r²SCAN gives Co2Si3 (space group P-3m1) a density of 5.81 g/cm^3, a decomposition energy (negative if stable) of 60 meV atom⁻¹, a cohesive energy of 5.06 eV/atom and a DOS at the Fermi level of 0.32 per eV per atom.

r²SCAN+rVV10 gives HgPt2I6 (space group P21/c) a density of 6.76 g/cm^3 and a cohesive energy of 2.59 eV/atom.

r²SCAN gives Sr2GdAlO5 (space group Ima2) a density of 5.92 g/cm^3, a decomposition energy (negative if stable) of 6 meV atom⁻¹ and a cohesive energy of 6.15 eV/atom.

GGA-PBE gives Ge5B2O7Te6 (space group P1) a density of 2.67 g/cm^3, a decomposition energy (negative if stable) of 58 meV atom⁻¹ and a cohesive energy of 4.41 eV/atom.

r²SCAN gives Cu2O3 (space group R-3c) a density of 6.21 g/cm^3 and a cohesive energy of 3.82 eV/atom.

GGA-PBE gives Ag2ZnSiO4 (space group Pc) a density of 5.74 g/cm^3, a decomposition energy (negative if stable) of 48 meV atom⁻¹ and a cohesive energy of 4.30 eV/atom.

GGA-PBEsol gives Co3Sc2F15 (space group C2/m) a density of 3.05 g/cm^3 and a DOS at the Fermi level of 0.75 per eV per atom.

r²SCAN gives BaGdCuTe2Se (space group Cmcm) a density of 6.47 g/cm^3, a decomposition energy (negative if stable) of 1 meV atom⁻¹ and a cohesive energy of 4.42 eV/atom.